Computed values

crystal	symmetry	case	theory	remark	result
ordered CaSn2Se0.5S2.5	Cmmm, orthorhombic	-	DFT (PBEsol)	doubtful: the cell and its end members may not have kept one structure	mixing enthalpy with respect to I4/mmm CaSn2S3 and I4/mmm CaSn2Se3 12.27 meV/atom
WNb3Ta2	Cmmm, orthorhombic	-	DFT (PBEsol)	-	formation energy -0.02 eV per atom
KAgH3	I4/mmm	-	r2SCAN meta-GGA	-	formation energy -0.04 eV per atom
MoHfSe2Te2	P-6m2, hexagonal	-	r2SCAN+rVV10	-	calculated Eg 0.00 eV
ordered CdGe0.5Si0.5P2	I-4, tetragonal	-	DFT (PBEsol)	-	lowest ω_opt(Γ) (< 0 if imaginary) 62.05 cm^-1; orientation-averaged phonon thermal conductivity at room temperature 12.87 W m-1 K-1; κL perpendicular to c at room temperature 13.19 W m-1 K-1; c-axis lattice thermal conductivity at room temperature 12.23 W m-1 K-1; average lattice thermal conductivity of the isotopically pure crystal at room temperature 13.22 W m-1 K-1
silver gallium selenide (AgGaSe2)	R-3m, rhombohedral	on the lattice of AgInSe2	r2SCAN+D3(BJ)	-	electronic density of states near the Fermi level (within about 0.2 eV) 0.225 states/eV per atom; average band velocity magnitude at EF 3.927 10⁵ m/s
ordered Sn0.125Ge0.125Si0.75	Pmm2, orthorhombic	-	PET-OMAD-S (machine-learned potential)	-	volume per atom 21.9 Å3/atom
AlPt2V	Fm-3m, cubic	-	PET-OMat-S (machine-learned potential)	-	volume per atom 14.9 Å3/atom